DFT results

Task: estimate the PBEsol result for Sr4Ca4SnGe3 (Pm).
Answer: average nearest-neighbor distance around Sn (CN = 9) 3.351 angstrom and average nearest-neighbor distance around Ge (CN = 9) 3.296 angstrom